CrCaGe₃ in P6₃/mmc by r2SCAN → ΔHf -0.33 eV/atom
B2 cobalt aluminide by r2SCAN → ΔHf -0.54 eV/atom; vs measured: formation enthalpy = -26.4 kcal/mol (CsCl type)
Ag₂NaK₃As₂ in Pm by r2SCAN+rVV10 → ΔHf -0.46 eV/atom
Sr2HoPaBi4 in P2/m by r2SCAN+rVV10 → ΔHf -0.90 eV/atom